First-principles data

Ge(100)-(2×1) whose dimer atoms each bear one H, after 0.8 O per nm² have adsorbed, 1.28 nm² surface cell; r2SCAN+rVV10 (remark: from a provisional projection); mean ICOHP of the intact Ge–Ge back bonds before modification, for surface Ge bonded to 1 O of the added atoms -5.08 eV; bond-averaged ICOHP for intact back bonds from surface Ge with 1 added O to neighboring Ge, after modification -5.08 eV